Simulation summary

Task: estimate the PET-OMat-S+D3(BJ) (machine-learned potential) result for Cs2CoSeSF in Cm (uniaxially strained by +2% along [11-20], zero transverse strain).
Answer: strain-induced change in total energy 2.208 meV per atom and σ_uniaxial (tensile > 0) 1.523 GPa

Q: What does r2SCAN+D3(BJ) give for C5H11NO2 in P21/c?
A: The theoretical bandgap is 6.35 eV.

Task: estimate the DFT-LDA result for C26H26S2 in P-1 (under 1 GPa).
Answer: directional harmonic mean hole mass ⟨1/m_h*⟩⁻¹ 1.612 m_0

Q: What does r²SCAN give for Rb2CoF6 in Fm-3m?
A: The largest on-site spin moment is 3.455 Bohr magnetons.

Task: estimate the MACE-MPA-0 (machine-learned potential) result for Hf7Ru in I4/mmm (remark: doubtful: it relaxed to a cell whose proportions differ from the given one's by over 8%).
Answer: frequency of the lowest Γ-point optical mode (negative values denote imaginary frequencies) 23.48 1/cm

Q: What does r2SCAN-L give for Zr4CrFe3 in P4/mmm (constrained to the Ti4CrFe3 lattice)?
A: The average DOS within approximately ±0.2 eV of the Fermi level is 0.667 states/eV per atom.

Q: What does MACE-MPA-0 (machine-learned potential) give for Ti6PdPt in Pm-3?
A: The frequency of the lowest Γ-point optical mode (negative values denote imaginary frequencies) is 100.4 1/cm.

Task: estimate the rSCAN result for Li3NbS2Se2 in Cmm2.
Answer: theoretical bandgap 2.77 eV